CoSi film grown by thermal ALD from sequential CoCl2 and SiH3N(CH3)2 exposures, in that order, on Co/Si-terminated CoSi(100), doses: 10 Pa for 2 s then 100 Pa for 10 s, with 5 s purges by a mean-field microkinetic model on optB88-vdW//rev-vdW-DF2 (worse than guessing on published processes) (remark: this model missed its lab check; growth from the precursor alone may be false; some by-products' volatility is assumed; saturation is unsure, as dense layers rebuild the surface; self-limited growth, off the film's composition, with solid C favoured) → net areal density of Co atoms added per cycle at 200 °C 0.33 atoms/nm², net areal density of Si atoms added per cycle at 200 °C 0.65 atoms/nm²
thermal ALD of CoSi2 on Si-terminated CoSi2(111) from Co(iPr-dad)2, then Si2Cl6, then H2, doses: 10 Pa for 2 s then 100 Pa for 10 s then 100 Pa for 10 s, with 5 s purges, iPr-dad: 1,4-diisopropyl-1,4-diazabutadiene by a mean-field microkinetic model on rev-vdW-DF2 (worse than guessing on published processes) (remark: this model missed its lab check; growth from the precursor alone may be false; the model has no sink for the precursor's carbon, so any that stays limits growth; some by-products' volatility is assumed; no growth of CoSi2, with solid Si3N4 favoured; that may be false, as this functional puts deposition too far uphill) → net areal density of Co atoms added per cycle at 200 °C 0.00 atoms/nm², net areal density of Si atoms added per cycle at 200 °C 0.00 atoms/nm², net areal density of Co atoms added per cycle at 300 °C 0.00 atoms/nm², net areal density of Si atoms added per cycle at 300 °C 0.00 atoms/nm², net areal density of Co atoms added per cycle at 400 °C 0.025 atoms/nm², net areal density of Si atoms added per cycle at 400 °C 0.025 atoms/nm²